crystal; symmetry; system; theory; remark; WF [eV]
Zr-Ti-Pd compound ZrTiPd2; -; (110)-oriented slab, film thickness ~13 Å, plane indexed on the ordered lattice, Zn replacing the outermost Pd atoms; HSE06 hybrid DFT; doubtful; 3.8
cobalt nickel germanide (CoNiGe); Pmc21, No. 26; (110) face, t_film = 10.0 Å; HSE06 hybrid DFT; doubtful; 4.7
lanthanum nickel silicide (LaNiSi2); R-3m, No. 166; (11-20) face, t_film = 7.8 Å; DFT (PBEsol); -; 3.7
Mn-Pt-Cu compound MnPt3Cu; Cmcm, No. 63; (001) face, t_film = 7.7 Å; r2SCAN+rVV10; not the ground state; 5.0
molybdenum nitride (Mo3N2); R-3m, No. 166; (10-11) face, t_film = 9.8 Å; r2SCAN meta-GGA; -; 4.5
Zr3FeCu; C2/m; (100) surface, 3.9 Å film; HSE03; -; 2.9
YPdBC; P4/nmm, No. 129; (100) face, t_film = 11.1 Å; BEEF-vdW; -; 3.9
RuRhPt2Al4; P4mm; (110) surface, 6.5 Å film; r2SCAN+SOC; -; 4.8
Fe-Co-Pt-Ni compound Fe6CoPt2Ni; P4mm, No. 99; (110) face, t_film = 7.7 Å; r2SCAN+rVV10; -; 4.9
Pd-Ni compound Pd5Ni; P4/mmm, No. 123; (110) face, t_film = 5.8 Å; r2SCAN meta-GGA; -; 4.9
Au-Ag-Sn compound Au4Ag3Sn2; C2/m, No. 12; (001) face, t_film = 17.1 Å; r2SCAN meta-GGA; -; 4.3
VMo2; P21/m; (010) surface, 10.9 Å film; rMS-RPBEl; -; 4.4
Sc-Rh-Pd-Ag compound Sc4RhPd2Ag; R-3m, No. 166; (10-10) face, t_film = 6.7 Å; HSE06 hybrid DFT; -; 3.3
SrPd2Al; P63/mmc; (10-10) surface, 11.3 Å film; r2SCAN meta-GGA; -; 3.3
palladium gallium arsenide (Pd7GaAs2); I4/mmm, No. 139; (100) face, t_film = 7.9 Å; r2SCAN+SOC; -; 4.6
tantalum disulfide (TaS2); -; isolated sheet; r2SCAN+SOC; -; 5.2
Fe-Co-Ga compound Fe4CoGa; P4/mmm, No. 123; (101) face, t_film = 10.8 Å; r2SCAN meta-GGA; -; 4.0
barium strontium platinum germanide (BaSrPtGe); R3m, No. 160; (11-20) face, t_film = 11.0 Å; DFT-LDA; -; 3.0
Pd-Cu-Al compound Pd6CuAl2; Fmmm, No. 69; (100) face, t_film = 8.0 Å; r2SCAN meta-GGA; -; 4.7
Sr-Ag compound Sr4Ag; I4/m, No. 87; (001) face, t_film = 6.0 Å; HSE03; -; 2.8
CaFeNiAs2; -; (100) film, about 8 Å thick, with Sb for the outermost As; DFT (PBEsol); -; 4.1
Ta3Cr; P4/mmm; (110) surface, 6.7 Å film; HISS+SOC; -; 4.9
La-Ni-Al compound LaNi2Al5; Immm, No. 71; (010) face, t_film = 17.5 Å; DFT (PBEsol); -; 4.0
Mg-Y-Al compound MgYAl; P63/mmc, No. 194; (10-10) face, t_film = 17.4 Å; HSE06 hybrid DFT; -; 3.6